r²SCAN+SOC run on orthorhombic intermetallic La2Rh2Au [Cmmm], (110)-oriented surface, d_slab = 7.6 Å (remark: doubtful: it includes the strain energy of another functional's geometry) finished: specific surface energy = 1.18 J/m²